First-principles data

Pb₂TeSe [R3̄m] / r²SCAN+rVV10 / net magnetic moment μ: 0.00 μ_B/atom
Pd12GaBi3 [P4/mmm] / r2SCAN / net magnetic moment μ: 0.00 μ_B/atom
Y₂Mn₂Co₁₅ [R3̄m] / r2SCAN / net magnetic moment μ: 1.66 μ_B/atom
Pr2ScSi2 [P4/mbm] / r2SCAN (remark: 4f moments left out; the magnetic order is undecided) / net magnetic moment μ: 0.09 μ_B/atom
Ba₃MgSb₂O₉ [P6₃/mmc] / r²SCAN+rVV10 / net magnetic moment μ: 0.00 μ_B/atom
Pt₃VC₃₂S₁₆F₄₈ [P1̄] / r²SCAN+D4 (remark: the magnetic order is undecided) / net magnetic moment μ: 0.01 μ_B/atom
TlAg₁₅Ga₁₆Se₂₄S₈ [P1] / r²SCANh / net magnetic moment μ: 0.00 μ_B/atom
Tm2GeS [R-3m] / r2SCAN (remark: 4f moments left out) / net magnetic moment μ: 0.00 μ_B/atom
Fe₄CoSi [P3m1] / r2SCAN / net magnetic moment μ: 1.89 μ_B/atom
Bi4SnS7 [P-3m1] / HSE06+D3 / net magnetic moment μ: 0.00 μ_B/atom
MoNiP [P6̄2m] / r2SCAN / net magnetic moment μ: 0.00 μ_B/atom
MnGaSi [I4/mmm] / r²SCANh / net magnetic moment μ: 0.00 μ_B/atom
ZrCoGe₃ [Pbcm] / r2SCAN (remark: the magnetic order is undecided) / net magnetic moment μ: 0.00 μ_B/atom
beta-Ge3N4 [P63/m] / r²SCANh / net magnetic moment μ: 0.00 μ_B/atom
Ba₇Fe₇F₃₄ [C2/m] / r²SCAN+U (remark: the magnetic order is undecided) / net magnetic moment μ: 0.12 μ_B/atom
Sr₂RhCu [R3m] / r²SCAN+rVV10 / net magnetic moment μ: 0.00 μ_B/atom
Ag₄ZnGa [Pnma] / r2SCAN / net magnetic moment μ: 0.00 μ_B/atom
ZnGaAlTe4 [I-4] / r2SCAN / net magnetic moment μ: 0.00 μ_B/atom
Ca₁₆Al₂₄Cr₃WO₆₄ [I4̄] / r2SCAN / net magnetic moment μ: 0.00 μ_B/atom
PtCu₅Al₂ [P4̄m2] / r2SCAN / net magnetic moment μ: 0.00 μ_B/atom
CuBSeS [Cc] / HSE06 / net magnetic moment μ: 0.00 μ_B/atom
CaPt₄Si₂ [Pnma] / r2SCAN / net magnetic moment μ: 0.00 μ_B/atom
Sc₅Te₄ [I4/m] / r²SCAN+rVV10 (remark: the magnetic order is undecided) / net magnetic moment μ: 0.47 μ_B/atom
Sc2InS4 [Fd-3m] / r²SCANh / net magnetic moment μ: 0.00 μ_B/atom
TmRu₂Ge₂ [I4/mmm] / r2SCAN (remark: 4f moments left out) / net magnetic moment μ: 0.00 μ_B/atom
Sr₄IrZn₃ [Pm] / r2SCAN / net magnetic moment μ: 0.00 μ_B/atom
PrHgTl [P6₃/mmc] / r2SCAN (remark: 4f moments left out) / net magnetic moment μ: 0.00 μ_B/atom
V₂Mo₂O₁₁ [R3̄m] / r2SCAN / net magnetic moment μ: 0.00 μ_B/atom
Li₂₄Nb₇MoO₃₂ [Cm] / r2SCAN (remark: the magnetic order is undecided) / net magnetic moment μ: 0.02 μ_B/atom
La₂Ni₂Ag [Cmmm] / r²SCAN+rVV10 / net magnetic moment μ: 0.00 μ_B/atom
Ac4InTe3 [Pm-3m] / r²SCAN+rVV10 / net magnetic moment μ: 0.00 μ_B/atom
Pa₁₅SnN₁₆ [Im3̄m] / r2SCAN / net magnetic moment μ: 0.00 μ_B/atom